crystal; symmetry; theory; result
monoclinic Bi2 Hf1 Ni1 O6; P21/c, #14; r²SCAN+U; "avg. Bader vol. (Bi) 16.9 Å3; avg. Bader vol. (Ni) 9.0 Å3; avg. Bader vol. (Hf) 9.7 Å3; avg. Bader vol. (O) 12.6 Å3"
triclinic C12H11IO; P-1, #2; r²SCAN+rVV10; "avg. Bader vol. (C) 9.9 Å3; avg. Bader vol. (H) 6.8 Å3; avg. Bader vol. (O) 13.3 Å3; avg. Bader vol. (I) 46.2 Å3"